Calculated properties

According to DFT-r2SCAN, the Ba-Au compound Ba2Au (space group No. 123) has a magnetic moment of 0.00 μB per atom.
At the r2SCAN+D3 level, the (103) face of Nb-Co compound NbCo2 (space group No. 139) shows a surface energy of 2.98 J/m².
According to DFT-r2SCAN, Li2B4O7 (LB4) (space group No. 110) has a calculated least direct gap of 6.65 eV. When Li2B4O7 (I41cd) is measured, the optical gap is 7.3 eV (absorption edge).
According to r2SCAN+rVV10, GeTeSe (space group Pbcn) has a formation energy of -0.16 eV per atom.